compound; system; theory; remark; result
α-cristobalite SiO2(101) slab bearing 4.9 single silanols (≡Si-OH) per square nanometer of surface; "band of the wag of SiH2 bonded to two O (mixed with the Si-O stretch of OH bonded to Si; one mode per cell) at the reacting site after the step O-SiH3* + H2O → O-SiH2(OH)* + H2 (earlier: SiH3(NiPr2) binds at O-H and loses NiPr2 as HNiPr2), 1.6 nm² cell"; DFT (PBEsol); "such values missed their lab check in r2SCAN+rVV10; the product may have lower forms"; vibrational frequency in the harmonic approximation 892 cm^-1
clean Si(001)-2×1; band of the antisymmetric Si-H stretch of SiH3 bonded to Sn (one mode per cell) at the reacting site after the step SiH4(g) → SiH3* + H* (at the two atoms of one dimer (bare Si and bare Sn)), 2.4 nm² cell; r2SCAN+rVV10; the product may have lower forms; "vibrational frequency in the harmonic approximation 2231 cm^-1; anharmonic frequency (Morse estimate) 2154 cm^-1; harmonic band position after H → D exchange 1613 cm^-1"